Computed values

the gas-phase dissociative electron attachment e⁻ + HfFCl2 → HfCl2⁻ + F / r2SCAN-D4//ωB97X-D3(BJ) (remark: not checked against measurements) / thermodynamic energy threshold E_thr at 0 K: 5.78 eV
gas-phase dissociative ionization e⁻ + nBu → 1-C4H8 + H⁺ + 2 e⁻, parent molecule: butyl radical / r2SCAN-D4//ωB97X-D3(BJ) (remark: not checked against measurements) / thermodynamic energy threshold E_thr at 0 K: 15.21 eV
the gas-phase dissociative electron attachment e⁻ + OsO3F → OsO3 + F⁻ / ωB97M-V//ωB97X-D3(BJ) (remark: not checked against measurements) / thermodynamic energy threshold E_thr at 0 K: -0.75 eV
dissociation of an isolated ReBr2 molecule into ReBr and Br⁻ upon capture of a free electron / CCSD(T)//ωB97X-D3(BJ) (remark: not checked against measurements; a ground state's spin is unsure) / thermodynamic energy threshold E_thr at 0 K: 0.70 eV
gas-phase dissociative ionization e⁻ + W(C2Me2)(CO)4 → W(CO)4 + MeC≡CMe⁺ + 2 e⁻, C2Me2: 2-butyne / B2GP-PLYP-D3(BJ)//ωB97X-D3(BJ) (remark: not checked against measurements) / thermodynamic energy threshold E_thr at 0 K: 11.88 eV
the gas-phase ion-pair formation e⁻ + WH2Cl2 → WH2Cl⁺ + Cl⁻ + e⁻ / CCSD(T)//ωB97X-D3(BJ) (remark: not checked against measurements) / thermodynamic energy threshold E_thr at 0 K: 9.31 eV
gas-phase DEA channel CH2OH + e⁻ → CH2 + OH⁻, parent molecule: hydroxymethyl radical / CCSD(T)//ωB97X-D3(BJ) (remark: not checked against measurements) / thermodynamic energy threshold E_thr at 0 K: 2.71 eV
the gas-phase dissociative ionization e⁻ + VF4 → VF3 + F⁺ + 2 e⁻ / PBE0-D3(BJ)//ωB97X-D3(BJ) (remark: not checked against measurements; a structure keeps a stray imaginary mode) / thermodynamic energy threshold E_thr at 0 K: 21.98 eV
the gas-phase dissociative electron attachment e⁻ + Ge(OH)(hfac) → Ge(hfac) + OH⁻, hfac: hexafluoroacetylacetonato / B2GP-PLYP-D3(BJ)//ωB97X-D3(BJ) (remark: not checked against measurements) / thermodynamic energy threshold E_thr at 0 K: 2.12 eV
the gas-phase dissociative ionization e⁻ + InCl2I → InCl2 + I⁺ + 2 e⁻ / PBE0-D3(BJ)//ωB97X-D3(BJ) (remark: not checked against measurements) / thermodynamic energy threshold E_thr at 0 K: 12.96 eV
the gas-phase dissociative ionization e⁻ + AgS → Ag⁺ + S + 2 e⁻ / ωB97M-V//ωB97X-D3(BJ) (remark: not checked against measurements) / thermodynamic energy threshold E_thr at 0 K: 9.68 eV
the gas-phase dissociative electron attachment e⁻ + ZnCl(StBu) → ZnCl + StBu⁻ / PBE0-D3(BJ)//ωB97X-D3(BJ) (remark: not checked against measurements) / thermodynamic energy threshold E_thr at 0 K: 1.40 eV
gas-phase dissociative ionization e⁻ + Sn(hmds)2 → Sn(hmds)⁺ + hmds + 2 e⁻, hmds: bis(trimethylsilyl)amido / r2SCAN-D4//ωB97X-D3(BJ) (remark: not checked against measurements) / thermodynamic energy threshold E_thr at 0 K: 8.87 eV
gas-phase dissociative electron attachment e⁻ + Hf(NH2)(NMe2)2 → Hf(NMe2)2⁻ + NH2 / r2SCAN-D4//ωB97X-D3(BJ) (remark: not checked against measurements) / thermodynamic energy threshold E_thr at 0 K: 4.27 eV
gas-phase ion-pair formation e⁻ + MeNHNH2 → CH3NHNH⁺ + H⁻ + e⁻, parent molecule: methylhydrazine / B2GP-PLYP-D3(BJ)//ωB97X-D3(BJ) (remark: not checked against measurements) / thermodynamic energy threshold E_thr at 0 K: 9.80 eV
SiF⁺ + NH2⁻ channel in the electron-impact ion-pair dissociation of gas-phase SiF(NH2) / PBE0-D3(BJ)//ωB97X-D3(BJ) (remark: not checked against measurements) / thermodynamic energy threshold E_thr at 0 K: 11.49 eV
dissociation of an isolated CH2SiH3 molecule into SiH2CH2 and H⁻ upon capture of a free electron, parent molecule: silylmethyl radical / B2GP-PLYP-D3(BJ)//ωB97X-D3(BJ) (remark: not checked against measurements) / thermodynamic energy threshold E_thr at 0 K: 1.85 eV
gas-phase reaction e + FeH(CO)2 → CO⁺ + FeH(CO) + 2e / B2GP-PLYP-D3(BJ)//ωB97X-D3(BJ) (remark: not checked against measurements; a ground state's spin is unsure; spin-contaminated) / thermodynamic energy threshold E_thr at 0 K: 14.39 eV
gas-phase dissociative ionization e⁻ + AuMe2(PMe3) → AuMe(PMe3) + CH3⁺ + 2 e⁻ / ωB97M-V//ωB97X-D3(BJ) (remark: not checked against measurements) / thermodynamic energy threshold E_thr at 0 K: 9.94 eV
the gas-phase dissociative electron attachment e⁻ + MgCl(OH) → Mg(OH)⁻ + Cl / CCSD(T)//ωB97X-D3(BJ) (remark: not checked against measurements) / thermodynamic energy threshold E_thr at 0 K: 3.64 eV
gas-phase dissociative electron attachment e⁻ + IrCp(CO)2 → Ir(CO)2⁻ + Cp / ωB97M-V//ωB97X-D3(BJ) (remark: not checked against measurements; far from the other functionals) / thermodynamic energy threshold E_thr at 0 K: 2.39 eV
Mo(PF3)3⁻ + PF3 channel of dissociative attachment to Mo(PF3)4 in the gas phase / B2GP-PLYP-D3(BJ)//ωB97X-D3(BJ) (remark: not checked against measurements) / thermodynamic energy threshold E_thr at 0 K: -0.10 eV
gas-phase ion-pair formation e⁻ + BCl(NMe2)2 → B(NMe2)2⁺ + Cl⁻ + e⁻ / B2GP-PLYP-D3(BJ)//ωB97X-D3(BJ) (remark: not checked against measurements) / thermodynamic energy threshold E_thr at 0 K: 6.49 eV
gas-phase dissociative electron attachment e⁻ + Mo(NtBu)2Me2 → Mo(NtBu)2Me⁻ + CH3 / B2GP-PLYP-D3(BJ)//ωB97X-D3(BJ) (remark: not checked against measurements; a ground state's spin is unsure) / thermodynamic energy threshold E_thr at 0 K: 2.03 eV
gas-phase dissociative ionization e⁻ + GeMe(OMe)2 → GeMe(OMe)⁺ + OCH3 + 2 e⁻ / PBE0-D3(BJ)//ωB97X-D3(BJ) (remark: not checked against measurements) / thermodynamic energy threshold E_thr at 0 K: 10.20 eV
gas-phase dissociative electron attachment e⁻ + Hf(NMe2)3(OH) → Hf(NMe2)2(OH)⁻ + NMe2 / PBE0-D3(BJ)//ωB97X-D3(BJ) (remark: not checked against measurements) / thermodynamic energy threshold E_thr at 0 K: 3.69 eV
the gas-phase dissociative ionization e⁻ + NtBu → (CH3)2CN + CH3⁺ + 2 e⁻, parent molecule: tert-butylnitrene / ωB97M-V//ωB97X-D3(BJ) (remark: not checked against measurements) / thermodynamic energy threshold E_thr at 0 K: 10.49 eV
gas-phase DEA reaction CF2I + e⁻ → CF2⁻ + I / CCSD(T)//ωB97X-D3(BJ) (remark: not checked against measurements) / thermodynamic energy threshold E_thr at 0 K: 0.53 eV
gas-phase dissociative ionization e⁻ + Mo(NtBu)2Me → Mo(NtBu)2⁺ + CH3 + 2 e⁻ / ωB97M-V//ωB97X-D3(BJ) (remark: not checked against measurements) / thermodynamic energy threshold E_thr at 0 K: 9.21 eV
the gas-phase dissociative electron attachment e⁻ + P(NH2)2 → P(NH2)⁻ + NH2 / PBE0-D3(BJ)//ωB97X-D3(BJ) (remark: not checked against measurements) / thermodynamic energy threshold E_thr at 0 K: 2.76 eV
the gas-phase dissociative electron attachment e⁻ + SiBrI2 → SiBrI⁻ + I / ωB97M-V//ωB97X-D3(BJ) (remark: not checked against measurements) / thermodynamic energy threshold E_thr at 0 K: -0.22 eV
Zn(GeH3)⁺ + Cl + 2e⁻ channel in electron ionization of gaseous Zn(GeH3)Cl / r2SCAN-D4//ωB97X-D3(BJ) (remark: not checked against measurements) / thermodynamic energy threshold E_thr at 0 K: 11.57 eV